DFT (r2SCAN) gives a niobium atom occupying a magnesium lattice site in Al₂MgO₄ spinel in #227 (remark: the spin is unsure) a local moment on the Nb atom (charge +1, in its PAW sphere) of 1.55 μB, a local moment on the Nb atom (charge 0, in its PAW sphere) of 1.95 μB and a local moment on the Nb atom (charge -2, in its PAW sphere) of 1.77 μB. HSE06 on r2SCAN geometries predicts that an In atom (bonded to 5 O at 2.07 to 2.21 Å) in non-crystalline In-Ga oxide of metal composition In:Ga = 1:1 (pristine, quenched model 7) (remark: such values missed their lab check, which had only other elements; a learned potential made the glass) has a quadrupole coupling C_Q of ¹¹⁵In of 187 MHz. DFT (r2SCAN) gives vacancy-mediated silicon diffusion in MoP in #187 (substituting for Mo, as a complex with a vacant Mo site) (remark: a structure wasn't relaxed in its final electronic state) a Bader charge of Si (in the lowest state) of 1.43 e, a magnetic moment of Si (in the lowest state) of 0 μB, a relaxation volume (in the lowest state) of 2.8 Å³, a shortest Si-P distance (in the lowest state) of 2.18 Å and a shortest Si-Mo distance (in the lowest state) of 2.37 Å. r2SCAN on HSE06 geometries predicts that chromium on a lattice site in cubic diamond (C) (charge 0, spin 1, about Td symmetry, nucleus: Cr with 12 C at 1.78 to 2.57 Å, part of the defect and with the most spin) has a net spin on the atom (in its Voronoi cell) of 1.872 electrons. hybrid DFT (HSE06) gives an interstitial platinum atom in zinc-blende CdS in #216 (remark: a lower state may be missing; spin-orbit coupling matters here, and is left out; less sure for a partly filled d or f shell; this method missed its lab check) a transition level above valence band (+2/+1) of 0.31 eV, a transition level below conduction band (+2/+1) of 1.80 eV, a transition level above valence band (+1/0) of 0.85 eV and a transition level below conduction band (+1/0) of 1.26 eV. hybrid DFT (HSE06) predicts that interstitial O near the interface of Al2O3 on 4H-SiC(0001) (5.0 Å into the 4H-SiC from interface 2, the C face, (000-1), of 4H-SiC against Al2O3, bonded to 1 C + 2 Si at charge +2, bonded to 3 Si at charge -2) (remark: one site in one model) has a net spin moment (charge state +1) of 1 μB, a length of the O atom's shortest bond, to C (charge state +1) of 1.379 Å, an intrinsic atomic orbital (IAO) charge of the O atom (charge state +1) of -0.55 e and a largest Hirshfeld spin of one atom, on C (charge state +1) of 0.52 μB. r2SCAN ΔSCF on r2SCAN+rVV10 geometries gives a Cl atom (bonded to Ta, and to Hf of the surface; Cl-Ta 2.41 Å, Cl-surface Hf 2.79 Å) of intact adsorbed TaCl5 on bare monoclinic HfO2(001) (coverage 0.95 per nm²) (remark: not checked against measurements; the surface is metastable, as it has a lower form; at best metastable, as a reacted form is lower) a core-level Cl 2p3/2 binding-energy shift (relative to Cl bonded to Ta in gaseous TaCl5, a mean over 5 such atoms) of -0.73 eV, an initial-state part of the Cl 2p3/2 shift (relative to Cl bonded to Ta in gaseous TaCl5, a mean over 5 such atoms) of 0.42 eV and a final-state (screening) part of the Cl 2p3/2 shift (relative to Cl bonded to Ta in gaseous TaCl5, a mean over 5 such atoms) of -1.15 eV. hybrid DFT (HSE06) predicts that a vanadium atom occupying an aluminum lattice site in 2H-AlN (charge -1, spin 3/2, about C1 symmetry, nucleus: N with 3 Al at 1.83 to 1.85 Å and 1 V at 2.07 Å, 2.07 Å from the atom with the most spin) has a net p spin on the atom (in its PAW sphere) of 0.009 electrons. BEEF-vdW on rescaled rev-vdW-DF2 geometries gives a substitutional Zn atom in the top layer of Cu(100) (remark: the same calculation in rev-vdW-DF2 missed its lab check on pure metals) a substitution energy (Zn taken from solid Zn, Cu returned to solid Cu) of -0.44 eV and a segregation energy (from the like site 5.4 Å deep, negative if this site is favored) of -0.20 eV. detailed balance with unit sticking on r2SCAN+rVV10//rev-vdW-DF2 predicts that adsorbed NiI₂ on Al-terminated NiAl(100) (remark: the same calculation in rev-vdW-DF2 missed its lab check on binding energies) has a log10 of the desorption rate constant in s⁻¹ (200 °C) of -39.0, a log10 of the desorption rate constant in s⁻¹ (300 °C) of -29.2 and a log10 of the desorption rate constant in s⁻¹ (400 °C) of -22.3. DD-r2SCAN predicts that the complex formed by antisite silicon on the carbon sublattice and an aluminum atom occupying a silicon lattice site in 4H-SiC (most favourable atomic arrangement for each defect charge) (remark: the pair may not be bound; not checked against measurements) has a lowest principal value of the elastic dipole (positive if it expands the crystal) (charge -1, Fermi level at the valence band top) of 27.4 eV, a middle principal value of the elastic dipole (positive if it expands the crystal) (charge -1, Fermi level at the valence band top) of 27.5 eV and a highest principal value of the elastic dipole (positive if it expands the crystal) (charge -1, Fermi level at the valence band top) of 27.5 eV. DFT (r2SCAN) predicts that an interstitial oxygen atom in Ti₂CN in #141 (most stable site, O takes a site of N and pushes that atom out, O next to 6 Ti and 1 C, one N atom moved from its own site to a site of C, host C displaced off the lattice sites) has a Bader charge of O of -1.36 e and a Bader volume of O of 10.4 Å³. DLPNO-CCSD(T)/CBS//B3LYP-D4 plus ωB97M-V/SMD solvation gives the aqueous cleavage of the Ge-N bond of GeF3-NH2 (a cluster model of the oxidised surface of a nitride of Ge) by acid hydrolysis with H3O⁺ (3 further explicit waters, etchant at 1 mol/L, associative path) (remark: this method missed its lab check; in ωB97M-V/SMD it lies below a neighboring minimum, so is no barrier from that side) a Gibbs energy of the second transition state relative to the separated reactants (H transfer, 25 °C) of 23.2 kJ/mol. LAK on r2SCAN geometries gives an O atom (bonded to 2 Ga and 1 Zn; to 2 Ga and 2 Zn without the defect; 2.68 Å from the defect) at an O vacancy holding one H (charge +1; as H on metal; the missing O was bonded to 2 Ga and 2 Zn; nearest metals Ga at 2.2 Å, Zn at 2.4 Å, Ga at 2.4 Å, Zn at 2.6 Å and Ga at 3.5 Å) in amorphous Ga-Zn oxide (Ga:Zn = 2:1) (remark: such values missed their lab check; a learned potential made the glass) a quadrupole coupling C_Q of ¹⁷O of 4.89 MHz. HSE06 on r2SCAN geometries predicts that a Ga atom (bonded to 5 O at 1.81 to 2.07 Å) in a-In–Ga–Zn–O with cation ratio In:Ga:Zn = 10:1:1 (pristine, quenched model 5) (remark: such values missed their lab check; a learned potential made the glass) has a quadrupole coupling C_Q of ⁷¹Ga of -17.5 MHz. r2SCAN on HSE06 geometries predicts that a sulfur atom occupying an oxygen lattice site in zincite (ZnO) (charge +1, spin 1/2, about C1 symmetry, nucleus: O with 4 Zn at 1.94 to 2.00 Å, 3.27 Å from the atom with the most spin, mean of 2 alike) (remark: this charge is never the stable one; not fully relaxed; probably depends on the cell's size; sensitive to the k-mesh) has a quadrupole coupling eQVzz/h of ¹⁷O of 0.17 MHz and a net spin on the atom (in its Voronoi cell) of 0.042 electrons.